First-principles data

At the LDA level, a (010)-oriented La5 Ni1 Te2 surface in Pbam (film 18.8 angstroms in thickness) (remark: doubtful: it includes the strain energy of another functional's geometry) shows an E_surf of 0.85 J m-2. At the PBEsol level, a (110)-oriented Au1 Ti4 Zn1 surface in P4/mmm (film 4.2 angstroms in thickness) shows an E_surf of 1.98 J m-2. At the r²SCAN+rVV10 level, the (100) surface of Li2ZrO3 in Cmmm (8.4 Å film) (remark: doubtful: it includes the strain energy of another functional's geometry) shows an E_surf of 1.08 J m-2. According to rev-vdW-DF2, a (0001) slab of trilithium arsenide (Li3As) in P63/mmc (film 3.9 angstroms in thickness) (remark: doubtful: it includes the strain energy of another functional's geometry) has an E_surf of 0.56 J m-2. At the rMS-RPBEl level, a (110)-oriented Ir1 Ni1 Sc1 Ti1 surface in F-43m (film 10.9 angstroms in thickness) (remark: doubtful: it includes the strain energy of another functional's geometry) shows an E_surf of 1.48 J m-2. At the r2SCAN level, the (010) surface of ZnSe in Pmmn (12.3 Å film) shows an E_surf of 0.23 J m-2. In the lab, ZnSe (F-43m) shows a surface energy of 0.6 J/m² ((110) face, fracture energy, fracture experiments). At the r²SCAN+rVV10 level, a (11-20)-oriented Ni2 Te1 Y2 surface in P-6m2 (film 8.0 angstroms in thickness) shows an E_surf of 1.35 J m-2. According to r²SCAN+SOC, the (010) surface of Ir5RhAl6 in Cmmm (12.7 Å film) has an E_surf of 1.97 J m-2. According to LDA, a (11-20) slab of dilithium sulfide (Li2S) in P63/mmc (film 3.9 angstroms in thickness) (remark: doubtful: it includes the strain energy of another functional's geometry) has an E_surf of 0.49 J m-2. According to vdW-DF-C09, a (010)-oriented C1 K1 N1 S1 surface in Pbcm (film 13.1 angstroms in thickness) (remark: doubtful: it includes the strain energy of another functional's geometry) has an E_surf of 0.37 J m-2. According to LDA, a (11-20)-oriented C2 Ga1 Zn1 Zr4 surface in P-6m2 (film 4.9 angstroms in thickness) (remark: doubtful: it includes the strain energy of another functional's geometry) has an E_surf of 2.16 J m-2. At the r2SCAN level, the (100) surface of K2CaSn2S4 in C2/m (19.5 Å film) shows an E_surf of 0.29 J m-2. At the HSE06 level, a (11-20)-oriented La2 P2 Pt1 Rh1 surface in P-6m2 (film 8.3 angstroms in thickness) (remark: doubtful: it includes the strain energy of another functional's geometry) shows an E_surf of 1.36 J m-2. At the HSE06 level, a (001)-oriented Ba1 Ge1 Pd1 surface in P213 (film 13.5 angstroms in thickness) (remark: doubtful: it includes the strain energy of another functional's geometry) shows an E_surf of 0.87 J m-2. According to optPBE-vdW, a (010)-oriented C4 Hf1 Mo1 Nb2 surface in C2/m (film 7.9 angstroms in thickness) (remark: doubtful: it includes the strain energy of another functional's geometry) has an E_surf of 3.11 J m-2. According to SevenNet-0 (machine-learned potential), the (001) surface of ε1-Cu3Ge in Pmmn (9.0 Å film) has an E_surf of 0.78 J m-2.